At the r2SCAN level, a neutral missing O atom (next to 2 Ge and 1 Sn) in monoclinic Ge2 Hf1 O8 Sn1 in C2/m, no. 12 (36-atom supercell, elemental reference states) shows a defect formation energy of 4.2 eV.
At the LDA level, a neutral missing As atom in cubic As3 Ti4 in I-43d, no. 220 (supercell of 28 atoms, under arsenic-rich conditions) (remark: doubtful: it includes the strain energy of another functional's geometry) shows a defect formation energy of 3.3 eV.